Q: What does MACE-MPA-0 (machine-learned potential) give for Cl3CsHf (P63/mmc, No. 194)?
A: The formation energy per atom is -1.66 eV atom⁻¹.

Q: What does GAM give for FeLuSi (P4/nmm, No. 129)?
A: The formation energy per atom is -0.41 eV atom⁻¹.

Q: What does WC give for ordered MgS0.25Te0.75 (P3m1, No. 156) (remark: doubtful: it includes the strain energy of another functional's geometry)?
A: The formation energy per atom is -0.95 eV atom⁻¹.

Q: What does PET-OMat-S (machine-learned potential) give for Co3Sn2Ti2 (R3m, No. 160)?
A: The formation energy per atom is -0.40 eV atom⁻¹.

Task: estimate the r²SCAN result for Cs2AgRhCl6 (Fm-3m).
Answer: formation energy per atom -1.43 eV atom⁻¹

Q: What does HSE06 give for Ge3Se (Cmcm, No. 63)?
A: The formation energy per atom is 0.30 eV atom⁻¹.

Task: estimate the PBEsol result for Nb3O8Pd (Cm, No. 8).
Answer: formation energy per atom -2.20 eV atom⁻¹

Q: What does r2SCAN-L give for SeTe (P63mc, No. 186)?
A: The formation energy per atom is 0.35 eV atom⁻¹.

Task: estimate the MS2 result for MgScTa (I4mm, No. 107).
Answer: formation energy per atom 0.15 eV atom⁻¹

Q: What does HSE06 give for Bi3S4 (R-3m, No. 166) (remark: doubtful: it includes the strain energy of another functional's geometry)?
A: The formation energy per atom is -0.20 eV atom⁻¹.

Q: What does HSE06 give for Co2Si3W (P-4m2, No. 115)?
A: The formation energy per atom is -0.20 eV atom⁻¹.

Q: What does LDA give for AlNi4ZnZr2 (P-3m1, No. 164)?
A: The formation energy per atom is -0.58 eV atom⁻¹.